DFT results

According to GAM, a silicon-for-indium substitution (site 1 of 3) in In5 Sn3 (No. 123) (1 in every 20 substituted) has a density of states within about 0.4 eV of the Fermi level of 0.491 states/eV per atom.

At the r²SCAN level, a rhenium-for-manganese substitution in Ge2 Mn1 Se4 (No. 166) (1 in every 4 substituted) shows a density of states within about 0.4 eV of the Fermi level of 0.315 states/eV per atom, a spin polarisation near the Fermi level of 31.48 %, a net spin moment of the cell of 13.16 μB and a largest spin moment on one atom of 4.125 μB.

According to GGA-PBEsol, neutral calcium on the rhodium site in Ca2 Pd1 Rh1 Sn4 (No. 38) (32-site supercell) has a density of states within about 0.4 eV of the Fermi level of 0.413 states/eV per atom.

At the HSEsol level, a boron-for-carbon substitution (site 3 of 5) in C5 Ge1 Si6 (No. 6) (1 in every 10 substituted) shows a density of states within about 0.4 eV of the Fermi level of 0.025 states/eV per atom.

According to PBEsol+U, Ba3 O9 Ta1 Ti2 (No. 164) has a density of states within about 0.4 eV of the Fermi level of 0.215 states/eV per atom.

At the LDA (VWN) level, a gold-for-palladium substitution in B2 PdAl (No. 221) (1 in every 16 substituted) shows a density of states within about 0.4 eV of the Fermi level of 0.330 states/eV per atom.

According to rev-vdW-DF2, a scandium-for-molybdenum substitution in C4 Mo1 Si2 Ta1 (No. 156) (1 in every 4 substituted) has a density of states within about 0.4 eV of the Fermi level of 0.352 states/eV per atom.

At the SG4 level, Ir1 Te3 Y4 (No. 65) shows a density of states within about 0.4 eV of the Fermi level of 0.621 states/eV per atom.

At the HSE06 level, a bismuth-for-titanium substitution in MAX-phase Ti2GaN (1 in every 16 substituted) shows a density of states within about 0.4 eV of the Fermi level of 0.341 states/eV per atom.

At the optB88-vdW level, a thallium-for-gallium substitution in Ga1 Mg6 Zn1 (No. 139) (1 in every 5 substituted) (remark: doubtful) shows a density of states within about 0.4 eV of the Fermi level of 0.358 states/eV per atom.

According to r2SCAN+rVV10, a neutral cobalt vacancy (site 3 of 4) in Co8 Nb1 Ta2 Ti1 (No. 25) (24-site supercell) (remark: doubtful) has a density of states within about 0.4 eV of the Fermi level of 1.158 states/eV per atom, a spin polarisation near the Fermi level of -10.32 %, a net spin moment of the cell of 21.49 μB and a largest spin moment on one atom of 1.637 μB.

According to r2SCAN+rVV10, neutral iron on the lanthanum site in Fe1 La2 O6 Pd1 (No. 148) (30-site supercell) (remark: not the ground state) has a density of states within about 0.4 eV of the Fermi level of 0.131 states/eV per atom, a spin polarisation near the Fermi level of -91.21 %, a net spin moment of the cell of 17 μB and a largest spin moment on one atom of 3.931 μB.